Calculated properties

Within r2SCAN-D4//ωB97X-D3(BJ), the initial complex formed between RhH2Cl and H2 in the gas phase before protolytic cleavage to RhH3 and HCl (2S+1 = 1) (remark: not checked against measurements) is found to have an enthalpy change from the free reactants at 298 K of -116.3 kJ/mol.
Within r2SCAN-D4//ωB97X-D3(BJ), the reactant complex of the gas-phase protolysis Sn(CH3)(OH)3 + H2O → Sn(OH)4 + CH4 (singlet) (remark: not checked against measurements) is found to have an enthalpy change from the free reactants at 298 K of -44.4 kJ/mol.